KPtO6I (P312), N substituting for O, 1 in 18 by HSE → computed width of the largest electronic gap close to E_F 3.017 eV, computed HOMO-LUMO gap 3.017 eV, total magnetization of the cell 1 μ_B, maximum atom-resolved spin moment 0.678 μ_B